crystal	system	method	remark	result
bare C54 TiSi$_{2}$(001) surface	tricarbonyl(trimethylenemethane)ruthenium adsorbed on a full inhibitor layer of aniline (bound by aniline → C6H6N* + H*; 4.5 per nm²), less one molecule per cell,, A = 1.57 nm² per cell	transition-state theory on optB88-vdW//r2SCAN+rVV10	not checked against measurements; the slab has a lower form; with estimated vibrations	activation energy for molecular desorption from the Arrhenius equation at 250 °C 0.71 eV; log10 of the first-order rate constant for molecular desorption in s⁻¹ at 150 °C 9.0; log10 of the first-order rate constant for molecular desorption in s⁻¹ at 250 °C 10.7; log10 of the first-order rate constant for molecular desorption in s⁻¹ at 350 °C 11.8
bare Ru(0001) surface	methoxo(methyl)bis(methylcyclopentadienyl)hafnium adsorbed on a full inhibitor layer of butanal (bound by butanal → C4H7O* + ½ H2; 3.8 per nm²), A = 1.57 nm² per cell	transition-state theory on optB88-vdW//r2SCAN+rVV10	not checked against measurements; with estimated vibrations	activation energy for molecular desorption from the Arrhenius equation at 250 °C 0.91 eV; log10 of the first-order rate constant for molecular desorption in s⁻¹ at 150 °C 7.9; log10 of the first-order rate constant for molecular desorption in s⁻¹ at 250 °C 10.0; log10 of the first-order rate constant for molecular desorption in s⁻¹ at 350 °C 11.4
(0001) surface of β-Si$_{3}$N$_{4}$ with 6.0 OH and 6.0 NH groups per square nanometre	tetrakis(dimethylamido)hafnium adsorbed, A = 1.50 nm² per cell	transition-state theory on optB88-vdW//r2SCAN+rVV10	not checked against measurements; the slab has a lower form	activation energy for molecular desorption from the Arrhenius equation at 250 °C 1.09 eV; log10 of the first-order rate constant for molecular desorption in s⁻¹ at 150 °C 7.6; log10 of the first-order rate constant for molecular desorption in s⁻¹ at 250 °C 10.1; log10 of the first-order rate constant for molecular desorption in s⁻¹ at 350 °C 11.8; log10 of the first-order rate constant for molecular desorption in s⁻¹ at 450 °C 13.0
wurtzite CoO(0001) with 5.7 bridging OH per nm² (a model of cobalt's native oxide)	tricarbonyl(trimethylenemethane)ruthenium adsorbed on a full inhibitor layer of acetylacetone (enol) (bound by Hacac + OH* → C5H7O2* + H2O; 2.8 per nm²), 1.40 nm² cell	transition-state theory on r2SCAN+rVV10	not checked against measurements; with estimated vibrations	activation energy for molecular desorption from the Arrhenius equation at 250 °C 0.48 eV; log10 of the desorption prefactor of the molecularly adsorbed species in s⁻¹ at 250 °C 17.6; log10 of the first-order rate constant for molecular desorption in s⁻¹ at 150 °C 11.8; log10 of the first-order rate constant for molecular desorption in s⁻¹ at 250 °C 12.9
bare (100) face of TiN	bis(dimethylamino)dimethylsilane adsorbed, A = 1.16 nm² per cell	transition-state theory on optB88-vdW//r2SCAN+rVV10	not checked against measurements	activation energy for molecular desorption from the Arrhenius equation at 250 °C 1.28 eV; log10 of the first-order rate constant for molecular desorption in s⁻¹ at 150 °C 5.2; log10 of the first-order rate constant for molecular desorption in s⁻¹ at 250 °C 8.2; log10 of the first-order rate constant for molecular desorption in s⁻¹ at 350 °C 10.1; log10 of the first-order rate constant for molecular desorption in s⁻¹ at 450 °C 11.5
amorphous Al$_{2}$O$_{3}$ surface with an OH density of 7.2 nm⁻²	bis(cyclopentadienyl)dihydridomolybdenum adsorbed on a full inhibitor layer of bis(dimethylamino)dimethylsilane (bound by SiMe2(NMe2)2 + H* → SiC4H12N* + C2H7N; 1.8 per nm²), A = 1.11 nm² per cell	transition-state theory on ωB97M-V//r2SCAN+rVV10	not checked against measurements; one patch of a glass that a learned potential made; the slab has a lower form; with estimated vibrations	activation energy for molecular desorption from the Arrhenius equation at 250 °C 0.58 eV; log10 of the first-order rate constant for molecular desorption in s⁻¹ at 150 °C 10.2; log10 of the first-order rate constant for molecular desorption in s⁻¹ at 250 °C 11.5; log10 of the first-order rate constant for molecular desorption in s⁻¹ at 350 °C 12.4
amorphous SiO$_{2}$ surface with an OH density of 4.1 nm⁻²	tetrakis(dimethylamido)hafnium adsorbed on a full inhibitor layer of bis(dimethylamino)dimethylsilane (bound by SiMe2(NMe2)2 + H* → SiC4H12N* + C2H7N; 2.1 per nm²), less one molecule per cell,, A = 1.45 nm² per cell	transition-state theory on HSE06-D3(BJ)//r2SCAN+rVV10	not checked against measurements; one patch of a glass that a learned potential made; the reference layer relaxed to a lower form; the slab has a lower form; with estimated vibrations	activation energy for molecular desorption from the Arrhenius equation at 250 °C 0.80 eV; log10 of the first-order rate constant for molecular desorption in s⁻¹ at 150 °C 9.6; log10 of the first-order rate constant for molecular desorption in s⁻¹ at 250 °C 11.4; log10 of the first-order rate constant for molecular desorption in s⁻¹ at 350 °C 12.6
bare Co(0001) surface	bis(ethylcyclopentadienyl)ruthenium adsorbed on a full inhibitor layer of bis(dimethylamino)dimethylsilane (bound by SiMe2(NMe2)2 → SiC6H17N2* + ½ H2; 0.7 per nm²), A = 1.47 nm² per cell	transition-state theory on r2SCAN+rVV10	not checked against measurements; the inhibitors move aside, over an unknown barrier; with estimated vibrations	activation energy for molecular desorption from the Arrhenius equation at 250 °C 0.63 eV; log10 of the desorption prefactor of the molecularly adsorbed species in s⁻¹ at 250 °C 18.2; log10 of the first-order rate constant for molecular desorption in s⁻¹ at 150 °C 10.7; log10 of the first-order rate constant for molecular desorption in s⁻¹ at 250 °C 12.1; log10 of the first-order rate constant for molecular desorption in s⁻¹ at 350 °C 13.1
bare W(110) surface	tetrakis(dimethylamido)titanium adsorbed, A = 1.13 nm² per cell	transition-state theory on r2SCAN+rVV10	-	activation energy for molecular desorption from the Arrhenius equation at 250 °C 3.81 eV; log10 of the desorption prefactor of the molecularly adsorbed species in s⁻¹ at 250 °C 24.0; log10 of the first-order rate constant for molecular desorption in s⁻¹ at 150 °C -21.5; log10 of the first-order rate constant for molecular desorption in s⁻¹ at 250 °C -12.7; log10 of the first-order rate constant for molecular desorption in s⁻¹ at 350 °C -6.9; log10 of the first-order rate constant for molecular desorption in s⁻¹ at 450 °C -2.6
bare Cu(111) surface	(cyclopentadienyl)tris(dimethylamido)hafnium adsorbed on a full inhibitor layer of methanesulfonic acid (bound by MeSO3H → CH3SO3* + ½ H2; 5.4 per nm²), less one molecule per cell,, A = 1.48 nm² per cell	transition-state theory on optB88-vdW//r2SCAN+rVV10	not checked against measurements; the reference layer relaxed to a lower form; with estimated vibrations	activation energy for molecular desorption from the Arrhenius equation at 250 °C 0.94 eV; log10 of the first-order rate constant for molecular desorption in s⁻¹ at 150 °C 7.9; log10 of the first-order rate constant for molecular desorption in s⁻¹ at 250 °C 10.0; log10 of the first-order rate constant for molecular desorption in s⁻¹ at 350 °C 11.5
amorphous HfO$_{2}$ surface with an OH density of 6.7 nm⁻²	MoO2Cl2 adsorbed on a full inhibitor layer of butylphosphonic acid (bound by BuPO3H2 + OH* → PC4H10O3* + H2O; 3.3 per nm²), A = 1.19 nm² per cell	transition-state theory on HSE06-D3(BJ)//r2SCAN+rVV10	not checked against measurements; one patch of a glass that a learned potential made; the reference layer relaxed to a lower form; with estimated vibrations	activation energy for molecular desorption from the Arrhenius equation at 400 °C 0.73 eV; log10 of the first-order rate constant for molecular desorption in s⁻¹ at 250 °C 10.7; log10 of the first-order rate constant for molecular desorption in s⁻¹ at 400 °C 12.3
amorphous TiO2 with 4.1 OH per nm²	(ethylcyclopentadienyl)(pyrrolyl)ruthenium adsorbed, 1.46 nm² cell	transition-state theory on rev-vdW-DF2//r2SCAN+rVV10	not checked against measurements; one patch of a glass that a learned potential made	activation energy for molecular desorption from the Arrhenius equation at 250 °C 1.41 eV; log10 of the first-order rate constant for molecular desorption in s⁻¹ at 150 °C 2.1; log10 of the first-order rate constant for molecular desorption in s⁻¹ at 250 °C 5.3; log10 of the first-order rate constant for molecular desorption in s⁻¹ at 350 °C 7.5; log10 of the first-order rate constant for molecular desorption in s⁻¹ at 450 °C 9.0
Cu2O(100) with 5.6 bridging OH per nm² (a model of copper's native oxide)	bis(ethylcyclopentadienyl)ruthenium adsorbed on a full inhibitor layer of (dimethylamino)trimethylsilane (bound by SiMe3(NMe2) + H* → SiC3H9* + C2H7N; 2.8 per nm²), less one molecule per cell,, 1.43 nm² cell	transition-state theory on HSE06-D3(BJ)//r2SCAN+rVV10	not checked against measurements; with estimated vibrations	activation energy for molecular desorption from the Arrhenius equation at 250 °C 0.86 eV; log10 of the first-order rate constant for molecular desorption in s⁻¹ at 150 °C 8.0; log10 of the first-order rate constant for molecular desorption in s⁻¹ at 250 °C 10.0; log10 of the first-order rate constant for molecular desorption in s⁻¹ at 350 °C 11.3
bare Mo(110)	tricarbonyl(cycloheptatriene)molybdenum adsorbed on a full inhibitor layer of pyridine (bound by pyridine → C5H4N* + ½ H2; 4.6 per nm²), less one molecule per cell,, 1.54 nm² cell	transition-state theory on rev-vdW-DF2//r2SCAN+rVV10	not checked against measurements; with estimated vibrations	activation energy for molecular desorption from the Arrhenius equation at 250 °C 0.56 eV; log10 of the first-order rate constant for molecular desorption in s⁻¹ at 150 °C 11.3; log10 of the first-order rate constant for molecular desorption in s⁻¹ at 250 °C 12.6